## WOCl4 [I4]
r²SCAN+D4 with independent particles and HSE06's gap results
polarization anisotropy of the absorption onset: 0.11 eV

## CuRbO [Cmcm]
r²SCAN with independent particles and HSE06's gap results
polarization anisotropy of the absorption onset: 1.84 eV

## TaMg5O3N3 [Cm], gap: HSE06, wavelength: 1550, thickness: 500
r²SCAN+rVV10 with independent particles and HSE06's gap results
polarization anisotropy of the absorption onset: 2.05 eV
absorption coefficient at 1550 nm: 0.00 per μm
theoretical maximum solar cell efficiency for a film 500 nm thick: 17.4 %
ion-clamped dielectric constant within the independent-particle approximation (IPA): 5.18

## YTeCl [P4/nmm], gap: HSE06, wavelength: 589, thickness: 500
r²SCAN with independent particles and HSE06's gap results
polarization anisotropy of the absorption onset: 0.45 eV
absorption coefficient at 589 nm: 2.87 per μm
theoretical maximum solar cell efficiency for a film 500 nm thick: 24.5 %
ion-clamped dielectric constant within the independent-particle approximation (IPA): 8.09

## RbB5C [Pm], gap: G0W0, wavelength: 1550, thickness: 500
r²SCAN with independent particles and G0W0's gap results
polarization anisotropy of the absorption onset: 0.82 eV
absorption coefficient at 1550 nm: 0.00 per μm
theoretical maximum solar cell efficiency for a film 500 nm thick: 4.0 %
ion-clamped dielectric constant within the independent-particle approximation (IPA): 5.78

## Nb3TeI7 [P3m1], gap: G0W0, wavelength: 1064, thickness: 500
r²SCAN+rVV10 with independent particles and G0W0's gap results
polarization anisotropy of the absorption onset: 0.05 eV
ion-clamped dielectric constant within the independent-particle approximation (IPA): 9.00

## KGa5Sn8O16 [I-4], gap: G0W0, wavelength: 589, thickness: 500
r²SCAN with independent particles and G0W0's gap results
polarization anisotropy of the absorption onset: 0.17 eV
absorption coefficient at 589 nm: 0.00 per μm
ion-clamped dielectric constant within the independent-particle approximation (IPA): 3.27
Abbe value: 22.4

## KBO2 [R-3c], gap: HSE06, wavelength: 589, thickness: 500
r²SCAN+rVV10 with independent particles and HSE06's gap results
polarization anisotropy of the absorption onset: 0.17 eV
absorption coefficient at 589 nm: 0.00 per μm
ion-clamped dielectric constant within the independent-particle approximation (IPA): 2.37
Abbe value: 75.3